Calculated properties

| formula | space group | functional | average volume per atom [A^3/atom] |
|---|---|---|---|
| W2Mo2Co | Cm | DFT-r2SCAN | 15.0 |